reaction Cu(dmap)* → Cu* + dmap* on Cu(111), dmap: 1-dimethylamino-2-propoxide
functional: rev-vdW-DF2
Cu-N distance in the transition state (breaking bond): 3.01 Å
magnitude of the transition state's imaginary frequency (rigid slab): 22 cm-1
net Bader charge on the adsorbate in the transition state: -0.52 e
zero-point correction to the forward barrier: -0.06 eV

reaction Cu(iPr-amd)* → Cu* + iPr-amd* on Al-terminated θ-CuAl2(001), iPr-amd: N,N'-diisopropylacetamidinate
functional: rev-vdW-DF2
remark: the saddle has no imaginary mode on a rigid slab
Cu-N distance in the transition state (breaking bond): 2.91 Å
net Bader charge on the adsorbate in the transition state: -1.75 e
zero-point correction to the forward barrier: -0.01 eV